Simulation summary

PBEsol+D3(BJ) predicts that GaAlIn4PAs5 [Cm] has a mean atomic volume of 25.4 Å^3/atom.